Hf4RuRh3 intermetallic [I4/mmm, tetragonal], Nb_Hf defect, 1 out of 16 by PBEsol → density of electronic states g(E) within roughly 0.4 eV on either side of the Fermi level 0.822 states/eV per atom
Ag3As2O8 [P-1, triclinic] by OFR2 → density of electronic states g(E) within roughly 0.4 eV on either side of the Fermi level 0.327 states/eV per atom
Hf2MnB2 (hafnium manganese boride) [P4/mbm, tetragonal], Re_Mn defect, 1 out of 6 by MS-B86bl → density of electronic states g(E) within roughly 0.4 eV on either side of the Fermi level 0.360 states/eV per atom
TiCo2Ni [P4/mmm] by r2SCAN+rVV10 (remark: doubtful) → density of electronic states g(E) within roughly 0.4 eV on either side of the Fermi level 0.512 states/eV per atom, spin polarisation in the vicinity of the Fermi level -82.75 %, largest atomic spin magnetic moment 1.341 μ_B
Ba2AuO2Cl [R-3m, rhombohedral], V_Ba^{0} defect, calculated in a cell of 42 atoms by r²SCAN → mean outward displacement of first-shell atoms from the defect site 0.453 Å, maximum displacement of a host atom from its unrelaxed position 0.458 Å
Os4Ga intermetallic [I4/m, tetragonal] by r²SCAN → density of electronic states g(E) within roughly 0.4 eV on either side of the Fermi level 0.916 states/eV per atom
CuFeSb (copper iron antimonide), (11-20)-oriented film, approximately 8 Å thick, with Au on the outermost Cu sites by PBEsol → density of electronic states g(E) within roughly 0.2 eV on either side of the Fermi level 0.649 states/eV per atom, spin polarisation in the vicinity of the Fermi level -17.23 %, largest atomic spin magnetic moment 2.644 μ_B
In3B2PAs4 (100) surface [Imm2, orthorhombic], 5.7 Å thick by PBEsol → electron work function 4.73 eV
Ta2WN3 (tantalum tungsten nitride) [P-6m2, hexagonal] by PET-OMat-S (machine-learned potential) → isotropic shear modulus μ (Hill approximation) 195.2 GPa, Young's modulus (Voigt–Reuss–Hill average) 492.3 GPa, elastic modulus C11 625.8 GPa, elastic modulus C12 202.9 GPa, elastic modulus C13 188.8 GPa, elastic modulus C33 683.2 GPa
Mo2RuAl5 intermetallic [P4/mmm, tetragonal], Fe_Ru defect, 1 out of 4 by HSE06 (remark: doubtful: it includes the strain energy of another functional's geometry) → ΔE_sub -0.99 eV
CaMnGe2O7 [C2, monoclinic], V_O^{0} defect (site 2 of 4), supercell size: 33 atoms, reference: pure elements by PBEsol → ΔEf 3.17 eV
Y5RhAu4 intermetallic [P4/mmm, tetragonal], (110) surface plane, 9.9 Å thick by r²SCAN → average nearest-neighbor distance ⟨dNN⟩ 2.923 Å, slab thickness d between the centres of the outermost atoms 7.790 Å, closest atom–atom distance 2.729 Å
AuGeAs2 [I-42d], neutral As vacancy, 32-atom cell, from the pure elements by r2SCAN+rVV10 → ΔEf 1.54 eV
Mg3Pb4Se7 (magnesium lead selenide) [C2/m, monoclinic] by PBEsol → electron effective mass m* 0.21 m0
Mo2AlSiGe2 [Amm2, orthorhombic] by HSE06 (remark: doubtful: it includes the strain energy of another functional's geometry) → enthalpy of mixing ΔH_mix from the I4mm end members MoAlGe and MoSiGe -9.895 meV atom⁻¹
WMo3Se4Te4 [Cm], sheet, 1 layer by rVV10 → formation energy from the elements -0.22 eV/atom
HfZr3NbS10 (hafnium zirconium niobium sulfide) [P3m1, trigonal] by rev-vdW-DF2 → density of electronic states g(E) within roughly 0.4 eV on either side of the Fermi level 0.221 states/eV per atom
Mg2YPd5 intermetallic [I4/mmm, tetragonal], Cd_Mg defect, 1 out of 8 by optB88-vdW (remark: doubtful: it includes the strain energy of another functional's geometry) → ΔE_sub 0.67 eV
ZrNbRu2 intermetallic [P4/mmm, tetragonal] by r²SCAN → cell length a 3.190 Å, lattice parameter c 6.480 Å
HfZr5NbN7 (hafnium zirconium niobium nitride) [R3m, rhombohedral], Hf_Zr^{0} defect (site 4 of 5), calculated in a cell of 42 atoms by LDA → density of electronic states g(E) within roughly 0.4 eV on either side of the Fermi level 0.333 states/eV per atom
NiO2 (nickel oxide) [P63mc, hexagonal], atomically thin sheet, 1-layer slab by r2SCAN+rVV10 → cleavage energy 0.37 J m⁻²
Sc3NiGa3Ge2 (scandium nickel gallium germanide) [P-62m, hexagonal] by SevenNet-0 (machine-learned potential) → formation energy from the elements -0.73 eV/atom
Mn2AlO6 [P-31m], (10-10) surface, 16.3 Å film by r2SCAN+rVV10 → surface energy per unit area 2.33 J m⁻²
In4Ga4Se7Te [Pm], Pb substituting for In (site 1 of 4), 12.5% Pb by r2SCAN+rVV10 (remark: doubtful) → net spin magnetic moment per cell 0.187 μ_B, largest atomic spin magnetic moment 0.033 μ_B
FrLuSe2 (francium lutetium selenide) [R-3m, rhombohedral], (11-20) surface plane, 8.2 Å thick by mBEEF → electron affinity χ 1.95 eV
ordered HfS0.2Se1.8 [Cm, monoclinic], atomically thin sheet, 1-layer slab by HSE06+D3(BJ) → calculated E_gap 1.38 eV
Pb4SeTe3 [Cmmm], neutral Pb vacancy (next to 2 Se and 4 Te), 32-atom cell by HSE06 → calculated largest gap near EF 1.060 eV, calculated occupied-unoccupied gap 0.000 eV
SrHfO3 (strontium hafnium oxide) [Cmcm, orthorhombic] by HSE06 → calculated largest gap near EF 5.648 eV, calculated occupied-unoccupied gap 5.648 eV [measured: SrHfO3 (cubic perovskite, Pm-3m): band gap 6.1 eV]
Rh4InSe8 [F-43m], (001) surface, 10.5 Å film by r2SCAN+D3(BJ)-ATM → density of electronic states g(E) within roughly 0.2 eV on either side of the Fermi level 0.499 states/eV per atom
Ga4NPAs2 [P-4m2, tetragonal], N_P^{0} defect, calculated in a cell of 32 atoms by HISS → calculated largest gap near EF 0.644 eV, calculated occupied-unoccupied gap 0.644 eV
Pd8GaGe2 [Immm] by MS1 → density of electronic states g(E) within roughly 0.4 eV on either side of the Fermi level 0.375 states/eV per atom
GaAl2In3P3Sb3 [Pmm2, orthorhombic] by LAK (remark: doubtful: it includes the strain energy of another functional's geometry) → formation energy from the elements -0.36 eV/atom